{"formula": "Ba₂Ti₅O₉", "sg": "Pmm2, No. 25", "xc": "r2SCAN+U", "mean atomic volume [Å³/atom]": 12.4}